DFT results

BaAlGeF in P4/nmm was studied in DFT (PBEsol), where its volume equals 21.5 Å³/atom.
In3Al2P3Sb2 in R3m ([11-20]–[0001] shear strain: +2.25%) was studied in SevenNet-0 (machine-learned potential), where its energy relative to the unstrained cell equals 0.640 meV/atom and its shear stress equals 0.315 GPa.
Within DFT (PBEsol), VMoIrCu in Pmmm is found to have a density of states within about 0.2 eV of the Fermi level of 0.677 states/eV per atom, a mean Fermi velocity of 4.211 10⁵ m/s, a shear modulus (Hill average) of 112.8 GPa, a Young's modulus (Hill average) of 296.2 GPa, a Drude plasma energy (mean over directions) of 5.725 eV and a resistivity times mean free path, ρλ (mean over directions) of 8.103 10⁻¹⁶ Ω m².
Au3O2 in R-3m was studied in HSE06 hybrid DFT, where its volume equals 16.9 Å³/atom.
Ga2AlP3 in Cmc21 was studied in HISS, where its calculated smallest direct gap equals 2.895 eV.
Within CHGNet 0.3.0 (machine-learned potential), NbV3Ni8 in Immm (+1% (001) biaxial strain) is found to have an energy relative to the unstrained cell of 2.371 meV/atom and a mean in-plane stress, positive in tension of 2.937 GPa.
Within HSE06 hybrid DFT, BaInN in P4/nmm is found to have a density of states within about 0.2 eV of the Fermi level of 0.204 states/eV per atom, a shear modulus (Hill average) of 25.19 GPa, a Young's modulus (Hill average) of 64.89 GPa, an elastic constant C11 of 71.46 GPa, an elastic constant C12 of 32.41 GPa and an elastic constant C13 of 33.70 GPa.
Sn3Si3N8 in R-3m was studied in r2SCAN meta-GGA, where its energy of formation equals -0.39 eV/atom.